Formula; Space group; Method; Result
Na2Ag3Br5; C2/m; DFT (PBEsol); "Hill shear modulus 11.30 GPa; modulus of elasticity (Hill average) 30.74 GPa; Poisson's ratio νH in the Hill approximation 0.360; polycrystalline P-wave velocity 3.117 km s⁻¹; polycrystalline transverse sound velocity 1.456 km s⁻¹"
TiMo3; Immm; EAM (force field); volume 16.0 Å³ per atom